Calculated properties

| formula | space group | theory | result |
|---|---|---|---|
| FeVF6 | R-3 | hybrid DFT (HSE06) | calculated bandgap energy 2.52 eV |
| Rb2TiOs3O12 | C2, no. 5 | DFT (r2SCAN) | electron band mass 1.90 mₑ |
| BaMnSi2S6 | C2/c, no. 15 | DFT (r2SCAN) | m_e* at 4° from c 0.68 mₑ; electron effective mass along b 3.3 mₑ; effective electron mass at 4° to the a* axis 8.4 mₑ |
| RhPtAgSn | F-43m, no. 216 | DFT (r2SCAN) | closest Pt–Ag contact distance 2.77 angstrom; closest Rh–Ag contact distance 2.77 angstrom; closest Rh–Sn contact distance 2.77 angstrom |
| UPtGe | Imm2, no. 44 | DFT (r2SCAN) | K_0 121 GPa |
| HgSH | P21/c | r²SCAN+rVV10 shifted to the HSE06 gap | refractive index in the long-wavelength limit 2.52; ε_∞ 6.36; index of refraction at 589 nm 2.76; long-wavelength birefringence 0.629; birefringence at a wavelength of 589 nm 0.868; optical absorption edge at 1 μm⁻¹ (direct transitions only) 2.73 eV |
| Rb2PaPu2Se6 | C2/m, no. 12 | r²SCAN+rVV10 | E above hull 14 meV per atom; E_coh 4.69 eV/atom; ρ 6.02 g/cm^3; formation energy per atom including spin-orbit coupling -1.751 eV/atom |
| Nb2RuAu | P4/mmm, no. 123 | DFT (r2SCAN) | reflectivity for light of wavelength 450 nm 57 %; reflectivity for light of wavelength 550 nm 62 %; reflectivity for light of wavelength 633 nm 63 %; reflectivity for light of wavelength 650 nm 63 % |